DFT results

According to PBEsol ΔSCF on HSE06 geometries, a Ga atom (bonded to 3 N at 1.96 to 2.00 Å; 1.9 Å from the defect's centre; 6.1 Å into the Al0.25Ga0.75N from the interface at the N face (000-1) of GaN) at an N vacancy (charge 0; spin moment 1 μB; 6.1 Å into the Al0.25Ga0.75N from the interface at the Ga face (0001) of GaN) in a stack of pseudomorphic Al0.25Ga0.75N on GaN(0001) (remark: atoms' shifts narrowly missed their lab check; one small model of the interface; the alloy is an ordered stand-in) has a Ga 2p chemical shift due to initial-state effects, relative to the same atom in the defect-free system of 0.28 eV and a final-state (screening) contribution to the Ga 2p binding energy shift relative to the same atom in the defect-free structure of -0.58 eV.